First-principles data

Task: estimate the ωB97M-V//ωB97X-D3(BJ) result for gaseous TaH2Cl (name: chlorodihydridotantalum) (remark: a ground state's spin is unsure).
Answer: Ta 5d component of the MO hosting the attached electron after geometry relaxation of the anion 89 %, Cl 3p component of the MO hosting the attached electron after geometry relaxation of the anion 6 %, portion of the geometry-optimised anion's extra-electron orbital falling outside the shells occupied in the free atoms 5 % and RMS radius of the excess-electron orbital in the relaxed anion 1.5 angstrom

Task: estimate the ωB97M-V//ωB97X-D3(BJ) result for gaseous TaCl2Br2 (name: dibromodichlorotantalum).
Answer: Ta 5d component of the MO hosting the attached electron after geometry relaxation of the anion 70 %, Br 4p component of the MO hosting the attached electron after geometry relaxation of the anion 12 %, Cl 3p component of the MO hosting the attached electron after geometry relaxation of the anion 11 %, portion of the geometry-optimised anion's extra-electron orbital falling outside the shells occupied in the free atoms 7 % and RMS radius of the excess-electron orbital in the relaxed anion 1.7 angstrom